HSE06 + spin-orbit coupling predicts that Cu2HgGeTe2Se2 (C2) has an electron effective mass along the lightest direction of 0.068 mₑ, an electron effective mass along the heaviest direction of 0.074 mₑ, a DOS effective mass md* of the conduction band of 0.060 mₑ, a conduction band effective density of states Nc at room temperature of 3.7e+17 cm^-3, an effective hole mass of 0.36 mₑ and a smallest principal hole effective mass of 0.20 mₑ.

HSE06 + spin-orbit coupling gives ordered Mg0.2Hg0.8Se (I-4m2) an electron effective mass along the lightest direction of 0.049 mₑ, an electron effective mass along the heaviest direction of 0.063 mₑ, a DOS effective mass md* of the conduction band of 0.046 mₑ, a conduction band effective density of states Nc at room temperature of 2.5e+17 cm^-3, an effective hole mass of 0.78 mₑ and a smallest principal hole effective mass of 0.65 mₑ.

HSE06 + spin-orbit coupling predicts that hexagonal-diamond Ge (P63/mmc) has an electron effective mass along the lightest direction of 0.081 mₑ, an electron effective mass along the heaviest direction of 1.0 mₑ, a DOS effective mass md* of the conduction band of 0.18 mₑ, a conduction band effective density of states Nc at room temperature of 2e+18 cm^-3, an effective hole mass of 0.21 mₑ and a smallest principal hole effective mass of 0.16 mₑ. When Ge (Fd-3m) is measured, the electron mass is 0.082 m_e (light electrons (smaller of two masses)) and the hole mass is 0.28 m_e (298 K).

HSE06 gives C6ON2S4F (Cmc21) an electron effective mass along the lightest direction of 0.31 mₑ, an electron effective mass along the heaviest direction of 9.0 mₑ, a DOS effective mass md* of the conduction band of 1.9 mₑ and a conduction band effective density of states Nc at room temperature of 6.8e+19 cm^-3.

HSE06 gives the iron tantalum telluride FeTaTe3 (P21/m) an electron effective mass along the lightest direction of 0.11 mₑ, an electron effective mass along the heaviest direction of 2.6 mₑ, a DOS effective mass md* of the conduction band of 0.94 mₑ, a conduction band effective density of states Nc at room temperature of 2.3e+19 cm^-3, an effective hole mass of 0.68 mₑ and a smallest principal hole effective mass of 0.41 mₑ.

HSE06 + spin-orbit coupling gives the rhodium molybdenum oxide Rh2MoO6 (P42/mnm) an electron effective mass along the lightest direction of 0.72 mₑ, an electron effective mass along the heaviest direction of 0.90 mₑ, a DOS effective mass md* of the conduction band of 0.74 mₑ, a conduction band effective density of states Nc at room temperature of 1.6e+19 cm^-3, an effective hole mass of 2.1 mₑ and a smallest principal hole effective mass of 1.5 mₑ.

HSE06 + spin-orbit coupling gives the tantalum palladium sulfide Ta2PdS6 (C2/m) an electron effective mass along the lightest direction of 0.17 mₑ, an electron effective mass along the heaviest direction of 16 mₑ, a DOS effective mass md* of the conduction band of 3.3 mₑ, a conduction band effective density of states Nc at room temperature of 1.5e+20 cm^-3, an effective hole mass of 0.28 mₑ and a smallest principal hole effective mass of 0.11 mₑ.

HSE06 + spin-orbit coupling predicts that Cu2CdSnSe3S (Cm) has an electron effective mass along the lightest direction of 0.10 mₑ, an electron effective mass along the heaviest direction of 0.12 mₑ, a DOS effective mass md* of the conduction band of 0.10 mₑ, a conduction band effective density of states Nc at room temperature of 8.3e+17 cm^-3, an effective hole mass of 0.74 mₑ and a smallest principal hole effective mass of 0.56 mₑ.

HSE06 gives the copper iridium oxide Cu2IrO5 (C2/c) an electron effective mass along the lightest direction of 1.3 mₑ, an electron effective mass along the heaviest direction of 2.9 mₑ, a DOS effective mass md* of the conduction band of 1.8 mₑ, a conduction band effective density of states Nc at room temperature of 5.9e+19 cm^-3, an effective hole mass of 1.9 mₑ and a smallest principal hole effective mass of 1.4 mₑ.

HSE06 + spin-orbit coupling predicts that anti-K2NiF4-type Ba4Bi2O has an electron effective mass along the lightest direction of 0.14 mₑ, an electron effective mass along the heaviest direction of 0.82 mₑ, a DOS effective mass md* of the conduction band of 0.24 mₑ, a conduction band effective density of states Nc at room temperature of 2.9e+18 cm^-3, an effective hole mass of 0.18 mₑ and a smallest principal hole effective mass of 0.12 mₑ.

HSE06 + spin-orbit coupling gives CuGePS (R3m) an electron effective mass along the lightest direction of 0.23 mₑ, an electron effective mass along the heaviest direction of 0.42 mₑ, a DOS effective mass md* of the conduction band of 0.80 mₑ, a conduction band effective density of states Nc at room temperature of 1.8e+19 cm^-3, an effective hole mass of 0.51 mₑ and a smallest principal hole effective mass of 0.40 mₑ.

HSE06 + spin-orbit coupling gives Al6C3N2 (R-3m) an electron effective mass along the lightest direction of 0.29 mₑ, a DOS effective mass md* of the conduction band of 2.0 mₑ, a conduction band effective density of states Nc at room temperature of 7.1e+19 cm^-3, an effective hole mass of 2.0 mₑ, a smallest principal hole effective mass of 1.3 mₑ and a hole density-of-states effective mass of 3.9 mₑ.

HSE06 gives the magnesium vanadium oxide MgV4O8 (Cm) an electron effective mass along the lightest direction of 1.5 mₑ, a DOS effective mass md* of the conduction band of 2.4 mₑ, a conduction band effective density of states Nc at room temperature of 9.6e+19 cm^-3, an effective hole mass of 9.5 mₑ, a smallest principal hole effective mass of 6.4 mₑ and a hole effective mass along the heaviest direction of 25 mₑ.

HSE06 + spin-orbit coupling gives BiAsTe3 (P21/m) an electron effective mass along the lightest direction of 0.34 mₑ, an electron effective mass along the heaviest direction of 0.60 mₑ, a DOS effective mass md* of the conduction band of 0.95 mₑ, a conduction band effective density of states Nc at room temperature of 2.3e+19 cm^-3, an effective hole mass of 0.60 mₑ and a smallest principal hole effective mass of 0.40 mₑ.

HSE06 gives 2H-TaSe2 (P63/mmc) an electron effective mass along the lightest direction of 0.70 mₑ, an electron effective mass along the heaviest direction of 3.8 mₑ, a DOS effective mass md* of the conduction band of 1.1 mₑ, a conduction band effective density of states Nc at room temperature of 3e+19 cm^-3, an effective hole mass of 1.5 mₑ and a smallest principal hole effective mass of 1.2 mₑ.

HSE06 + spin-orbit coupling gives CuGeSiP3 (Cm) an electron effective mass along the lightest direction of 0.15 mₑ, an electron effective mass along the heaviest direction of 2.0 mₑ, a DOS effective mass md* of the conduction band of 0.67 mₑ, a conduction band effective density of states Nc at room temperature of 1.4e+19 cm^-3, an effective hole mass of 0.44 mₑ and a smallest principal hole effective mass of 0.18 mₑ.

HSE06 predicts that FeTi3S6 (P-31c) has an electron effective mass along the lightest direction of 0.70 mₑ, an electron effective mass along the heaviest direction of 1.7 mₑ, a DOS effective mass md* of the conduction band of 2.1 mₑ, a conduction band effective density of states Nc at room temperature of 7.7e+19 cm^-3, an effective hole mass of 1.0 mₑ and a smallest principal hole effective mass of 0.90 mₑ.

HSE06 gives Sr2GdO4 (Pbam) an electron effective mass along the lightest direction of 1.4 mₑ, an electron effective mass along the heaviest direction of 5.3 mₑ, a DOS effective mass md* of the conduction band of 2.4 mₑ, a conduction band effective density of states Nc at room temperature of 9.1e+19 cm^-3, an effective hole mass of 1.4 mₑ and a smallest principal hole effective mass of 0.52 mₑ.

HSE06 + spin-orbit coupling gives AgCuIn2Se4 (I-42m) an electron effective mass along the lightest direction of 0.085 mₑ, an electron effective mass along the heaviest direction of 0.087 mₑ, a DOS effective mass md* of the conduction band of 0.078 mₑ, a conduction band effective density of states Nc at room temperature of 5.5e+17 cm^-3, an effective hole mass of 0.74 mₑ and a smallest principal hole effective mass of 0.69 mₑ.

HSE06 + spin-orbit coupling predicts that enargite-type Cu3SbS4 has an electron effective mass along the lightest direction of 0.13 mₑ, an electron effective mass along the heaviest direction of 0.15 mₑ, a DOS effective mass md* of the conduction band of 0.12 mₑ, a conduction band effective density of states Nc at room temperature of 1.1e+18 cm^-3, an effective hole mass of 1.1 mₑ and a smallest principal hole effective mass of 0.89 mₑ.

HSE06 + spin-orbit coupling predicts that Hg2CdTe3 (Cc) has an electron effective mass along the lightest direction of 0.028 mₑ, an electron effective mass along the heaviest direction of 0.031 mₑ, a DOS effective mass md* of the conduction band of 0.024 mₑ and a conduction band effective density of states Nc at room temperature of 9.2e+16 cm^-3.

HSE06 predicts that quadruple perovskite BiMn7O12 (Cm) has an electron effective mass along the lightest direction of 0.52 mₑ, an electron effective mass along the heaviest direction of 1.8 mₑ, a DOS effective mass md* of the conduction band of 0.61 mₑ, a conduction band effective density of states Nc at room temperature of 1.2e+19 cm^-3, an effective hole mass of 2.0 mₑ and a smallest principal hole effective mass of 1.2 mₑ.

HSE06 + spin-orbit coupling gives Cu2ZnGeTe3S (Cm) an electron effective mass along the lightest direction of 0.21 mₑ, an electron effective mass along the heaviest direction of 0.31 mₑ, a DOS effective mass md* of the conduction band of 0.24 mₑ, a conduction band effective density of states Nc at room temperature of 3e+18 cm^-3, an effective hole mass of 0.37 mₑ and a smallest principal hole effective mass of 0.18 mₑ.

HSE06 gives the barium ruthenium oxide BaRu2O8 (C2/m) an electron effective mass along the lightest direction of 1.5 mₑ, an electron effective mass along the heaviest direction of 16 mₑ, a DOS effective mass md* of the conduction band of 3.2 mₑ, a conduction band effective density of states Nc at room temperature of 1.4e+20 cm^-3, an effective hole mass of 3.9 mₑ and a smallest principal hole effective mass of 2.2 mₑ.